Simulation summary

[r2SCAN] BaLaSe2 (R-3m), spin-orbit: if heavy: resistivity at 300 K of a square wire 8 nm wide in r2SCAN, with any correction for spin-orbit coupling = 55.3 μΩ cm